DFT results

Task: estimate the r²SCAN+rVV10 result for an unsupported 8-cation-layer (101) slab cleaved from ferroelectric o-ZrO<sub>2</sub> (Pca21) (polar axis [001], coverage of 1 H<sub>2</sub>O per 37 Å² on each face, with 1 H⁺ per 37 Å² shifted from the positive face to the negative face) (remark: not checked against measurements; sensitive to the arrangement of H; the k-mesh can miss a band edge).
Answer: ionization potential (IP) on the positive-polarization side 6.24 eV, ionization potential (IP) of the negative polar face 6.67 eV, electron affinity (positive polarization face) 2.04 eV, electron affinity (negative polarization face) 2.47 eV and computed E<sub>g</sub> (counting any surface states) 4.2 eV

Task: estimate the transition-state theory on optB88-vdW//r²SCAN+rVV10 result for the reaction O-H* + Hf(NEtMe)4 → O-Hf(NEtMe)3* + HNEtMe (Hf(NEtMe)4 = tetrakis(ethylmethylamido)hafnium) at a full inhibitor layer of acetic acid (bound by AcOH + OH* → C2H3O2* + H2O; 3.4 per nm²) on amorphous SiO<sub>2</sub> surface bearing 4.1 OH groups per nm² (1.45 nm² supercell, gas pressure 10 Pa) (remark: not checked against measurements; from a constrained structure, not a true saddle; one patch of a glass that a learned potential made; the slab has a lower form; with estimated vibrations).
Answer: log10(net TOF / s⁻¹) at 150 °C, without competing reactions -0.2, log10(net TOF / s⁻¹) at 250 °C, without competing reactions -1.7 and log10(net TOF / s⁻¹) at 350 °C, without competing reactions -2.7

Task: estimate the RPBE//rev-vdW-DF2 result for the reaction AlH(Cp)* → Al(Cp)* + H* on Al-terminated γ-TiAl(110) (remark: this method puts whole depositions too far uphill).
Answer: reaction energy at infinite separation of the adsorbed species -0.49 eV

Task: estimate the r²SCAN with HSE06 band edges result for a zinc substitutional on tantalum (ZnTa) in anosovite-type tantalum(V) nitride (8f site, 6-fold N coordination, ⟨d⟩ = 2.09 Å).
Answer: ε(+/0) − E<sub>v</sub> 0.97 eV and donor ionization energy (+/0) 1.30 eV

Task: estimate the r2SCAN result for an O atom (bonded to 4 In; 3.34 Å from the defect) at interstitial H (charge -1; as H on metal; nearest metals In at 1.8 Å, In at 2.1 Å, In at 2.8 Å, In at 2.8 Å and In at 2.8 Å) in a-In–Ga–Zn–O with cation ratio In:Ga:Zn = 10:1:1 (remark: such values missed their lab check; a learned potential made the glass; usually not the lowest form at this charge).
Answer: ¹⁷O quadrupolar coupling constant C_Q 0.99 MHz and EFG asymmetry parameter η 0.39

Task: estimate the ωB97M-V//ωB97X-D3(BJ) result for the gas-phase dissociation Ir(OMe)⁺ → Ir + OCH3⁺ (rearranged) (remark: not checked against measurements).
Answer: ΔE<sub>diss</sub>(0 K) 1.71 eV

Task: estimate the HSE06 result for a Si dangling bond with three C neighbors and an added O atom near the polar 4H-SiC/SiO<sub>2</sub> interface (0.8 Å deep in 4H-SiC, interface 1, Si-face (0001) 4H-SiC/SiO<sub>2</sub>) (remark: one site in one model; shallow levels aren't counted; a lower structure may be missing; the passivant also bonds to other atoms; the defect moves or rebonds away from this site).
Answer: favored charge state with the Fermi energy at the 4H-SiC VBM 1 e and q at E<sub>F</sub> = E<sub>CBM</sub> (4H-SiC) -1 e

Q: What does r²SCAN ΔSCF on r²SCAN+rVV10 geometries give for a surface O atom (bonded to H and In, and to Al of the adsorbate; donating an H bond to O; 0.1 Å above the adsorbate-free surface's top heavy atom) beside the adsorbed product of the step O-AlCl2* + H2O → O-AlCl(OH)* + HCl (earlier: AlCl3 monomer binds at O-H and loses Cl as HCl) on amorphous InGaZnO<sub>4</sub> bearing 6.9 OH groups per square nanometer (at a coverage of 0.86/nm²) (remark: its lab check passed, but had no case like this; one small patch, and a learned potential made the glass; the surface is metastable, as it has a lower form; the product may have lower forms)?
A: The BE(O 1s) relative to E<sub>vac</sub> of the surface prior to adsorption (single-line experimental calibration) is 536.43 eV, the O 1s CLS relative to the substrate component is 1.88 eV, the O 1s BE shift from the substrate line (initial-state part only) is 0.53 eV and the screening component of the substrate-referenced oxygen 1s binding-energy shift is 1.35 eV.

Q: What does rev-vdW-DF2 give for SiMe2(NMe2)2 adsorbed on bare Co(0001) (1.19 intact molecules per nm²) (remark: the same calculation in r2SCAN+rVV10 missed its lab check)?
A: The adsorption energy, defined as E(adsorbate/surface) − E(surface) − E(free adsorbate) is -1.12 eV.

Q: What does transition-state theory on RPBE//r²SCAN+rVV10 give for the reaction NH3(g) → NH2* + H* (dissociative adsorption; NH2 goes to the Al rest atom and H to the Al adatom) at an adatom and the nearest rest atom (bare Al and bare Al) on bare AlN(0001) with a (2×2) Al adatom reconstruction (in-plane supercell area of 1.00 nm²) (remark: r2SCAN+rVV10 missed its lab check on barriers)?
A: The base-10 log of the elementary-step rate constant, in s⁻¹, from the adsorbed initial state at 1100 °C is 10.0, the base-10 log of the elementary-step rate constant, in s⁻¹, from the adsorbed initial state at 1350 °C is 10.5 and the base-10 log of the elementary-step rate constant, in s⁻¹, from the adsorbed initial state at 1600 °C is 10.8.

Task: estimate the HSE06-D3(BJ)//r²SCAN+rVV10 result for the reaction SiH3* + H* → SiH2* + H2(g) (elimination from an adsorbed fragment; the group's H leaves with the other site's H) at two neighbouring atoms of a step's edge (Si-SiH3 and Si-H) on otherwise H-covered 4H-SiC(000-1) with bilayer steps (2.62 nm² cell) (remark: not checked against measurements).
Answer: reaction energy ΔE<sub>r</sub> to the isolated products 1.51 eV, reaction energy with products still adsorbed 1.42 eV and ΔE<sub>des</sub> of the gaseous product 0.08 eV

Q: What does rev-vdW-DF2 give for bond scission in MoO<sub>2</sub>(NH<sub>3</sub>)Cl* to give MoO<sub>2</sub>Cl* and NH<sub>3</sub>* on a β-Mo<sub>2</sub>N(001) slab terminated by Mo and N atoms (remark: this method missed its lab check; DFT didn't follow the whole path)?
A: The E<sub>TS</sub> − E<sub>IS</sub>, with the adsorbed reactant as initial state is 0.14 eV.

Q: What does transition-state theory with Eckart tunneling on PW6B95-D3(BJ)//ωB97X-D3(BJ) give for the reaction of AlH(CH<sub>3</sub>)<sub>2</sub> with SiH<sub>2</sub>Cl<sub>2</sub> to form Al(SiHCl<sub>2</sub>)(CH<sub>3</sub>)<sub>2</sub> and H<sub>2</sub> in the gas phase (remark: not checked against measurements)?
A: The log10 k at 100 °C (high-pressure limit, k in cm³ molecule⁻¹ s⁻¹) is -27.2, the log10 k at 200 °C (high-pressure limit, k in cm³ molecule⁻¹ s⁻¹) is -24.6, the log10 k at 300 °C (high-pressure limit, k in cm³ molecule⁻¹ s⁻¹) is -22.9 and the log10 k at 400 °C (high-pressure limit, k in cm³ molecule⁻¹ s⁻¹) is -21.6.

Task: estimate the r²SCAN+rVV10 result for a free-standing (010) film of 5 cation layers cut from antipolar orthorhombic (Pbca) HfO2 (indexed on a 10.0 × 5.2 × 5.0 Å cell, bare) (remark: not checked against measurements; the k-mesh can miss a band edge).
Answer: average ionization potential of the two surfaces 8.32 eV, electron affinity averaged over both surfaces 4.30 eV and computed E<sub>g</sub> (counting any surface states) 4.0 eV

Task: estimate the r2SCAN result for Si-substituted InP (F-43m, 1.56% Si occupancy on the In site, 3.1×10²⁰ cm⁻³) (neutral dopants in a periodic supercell, lattice constants fixed at the undoped r2SCAN+rVV10 values, without SOC) (remark: not checked against measurements).
Answer: Fermi-surface band velocity as a fraction of the undoped band's, corrected for folding by the dopant superlattice 0.99, Bloch spectral weight of the unfolded band at the Fermi level E<sub>F</sub> 93 %, relative Si weight in the band's Fermi-surface states 3.5 % and band weight on replaced host atom (undoped, at FS) 0.9 %

Task: estimate the collision theory for hard spheres 5 Å across result for the gas-phase reaction between Ga(CH<sub>3</sub>)<sub>3</sub> and SiF<sub>2</sub> yielding the insertion product Ga(SiF<sub>2</sub>CH<sub>3</sub>)(CH<sub>3</sub>)<sub>2</sub> (remark: not checked against measurements; no saddle was found, and the real rate may be far lower; may be far slower at low pressure).
Answer: log10 of an upper limit on the rate constant (cm³ molecule⁻¹ s⁻¹) at 100 °C in the high-pressure limit -9.5, log10 of an upper limit on the rate constant (cm³ molecule⁻¹ s⁻¹) at 200 °C in the high-pressure limit -9.4, log10 of an upper limit on the rate constant (cm³ molecule⁻¹ s⁻¹) at 300 °C in the high-pressure limit -9.4 and log10 of an upper limit on the rate constant (cm³ molecule⁻¹ s⁻¹) at 400 °C in the high-pressure limit -9.3

Task: estimate the harmonic transition-state theory on RPBE//rev-vdW-DF2 result for the reaction CH3CH2CH2* → CH3CHCH2* + H* on Si-terminated Mo3Si(110).
Answer: log10 of the forward rate constant in s⁻¹ at 200 °C 0.9, log10 of the forward rate constant in s⁻¹ at 300 °C 2.9, log10 of the forward rate constant in s⁻¹ at 400 °C 4.4 and lg(k<sub>rev</sub>/s⁻¹) at 300 °C, site-normalised, unit coverages 11.0

Task: estimate the r²SCAN+rVV10 result for GeCl4 adsorbed on bare Rh(111) (coverage 1.01 per nm², reacted: split into Ge (on Rh) and 4 × Cl (on Rh), 4 Ge-Cl bonds opened).
Answer: shortest bond from adsorbate Cl to surface Rh 2.40 Å and shortest bond from adsorbate Ge to surface Rh 2.35 Å

Task: estimate the ωB97M-V//ωB97X-D3(BJ) result for the gas-phase dissociative electron attachment e⁻ + HNEtMe → NEtMe + H⁻ (parent molecule: ethylmethylamine) (remark: not checked against measurements).
Answer: 0 K thermochemical limit for the reaction 3.15 eV

Task: estimate the RPBE + dilute-defect thermodynamics result for PtAl (space group P2<sub>1</sub>3) (0.2 at.% Pt-rich) (remark: the same calculation in r2SCAN missed its lab check on diffusion in compounds).
Answer: apparent activation energy for diffusion by the Al vacancy mechanism at 300 °C, including vacancy formation and migration 1.75 eV, apparent activation energy for diffusion by the Pt vacancy mechanism at 300 °C, including vacancy formation and migration 4.20 eV, E<sub>a</sub> = E<sub>f</sub> + E<sub>m</sub> for diffusion mediated by Al antisite-vacancy pairs at 300 °C, effective value 7.78 eV, E<sub>a</sub> = E<sub>f</sub> + E<sub>m</sub> for diffusion mediated by Pt antisite-vacancy pairs at 300 °C, effective value 1.63 eV, total effective activation energy Q for diffusion by Al_i at 300 °C, sum of interstitial formation and migration terms 5.42 eV and total effective activation energy Q for diffusion by Pt_i at 300 °C, sum of interstitial formation and migration terms 3.87 eV

Task: estimate the optB88-vdW//rev-vdW-DF2 result for cyclo[CH(O)CH<sub>2</sub>CHCHCHCH]_ad + O_ad → cyclo[CCH<sub>2</sub>CH(O)CHCHCH]_ad + OH_ad on the (110) surface of Mo (remark: the same calculation in rev-vdW-DF2 missed its lab check).
Answer: activation energy relative to the separately adsorbed reactants 1.57 eV

Task: estimate the r²SCAN-D4/SMD//B3LYP-D4 result for the aqueous cleavage of the Si-Ge bond of Si(OSiH3)2(GeH3)-GeH3 (a cluster model of SiGe under its native oxide) by HF (3 further explicit waters, etchant at 1 mol/L, associative path) (remark: this method missed its lab check).
Answer: complexation free energy at 25 °C (reactant complex minus separated reactants) 28.3 kJ mol⁻¹, ΔG‡(TS1) relative to separated reactants (Si–F formation + 2 H transfers, 25 °C) 43.7 kJ mol⁻¹, ΔG of the first intermediate (adduct) vs. separated reactants at 25 °C 43.7 kJ mol⁻¹, Gibbs energy of the Si–Ge cleavage transition state (TS2) at 25 °C measured from the reactants at infinite separation 59.7 kJ mol⁻¹, Gibbs free energy change at 25 °C from the separated reactants to the second intermediate, with the bond broken and a new group bonded to the central atom 31.6 kJ mol⁻¹ and relative Gibbs energy of the post-reaction complex (25 °C, separated reactants as zero) -74.7 kJ mol⁻¹

Task: estimate the r²SCAN+rVV10//rev-vdW-DF2 result for CH<sub>3</sub>O/NbSi<sub>2</sub>(10-12) adlayer system with Si termination (in-plane cell area 1.53 nm²) (remark: not checked against measurements; the surface itself rearranges).
Answer: average formation energy per adsorbate at a coverage of 7.8 nm⁻², relative to gas-phase CH<sub>4</sub>, H<sub>2</sub>O and H<sub>2</sub> -0.04 eV, average formation energy per adsorbate at a coverage of 8.5 nm⁻², relative to gas-phase CH<sub>4</sub>, H<sub>2</sub>O and H<sub>2</sub> 0.04 eV, average formation energy per adsorbate at a coverage of 9.1 nm⁻², relative to gas-phase CH<sub>4</sub>, H<sub>2</sub>O and H<sub>2</sub> 0.12 eV and average formation energy per adsorbate at a coverage of 11.7 nm⁻², relative to gas-phase CH<sub>4</sub>, H<sub>2</sub>O and H<sub>2</sub> 0.47 eV

Q: What does HSE06 give for Pb<sub>2</sub>P<sub>3</sub>O<sub>10</sub> (space group Cm) (r2SCAN cell and atomic positions, with b > a > c)?
A: The average Fermi velocity is 2.37 ×10⁵ m/s.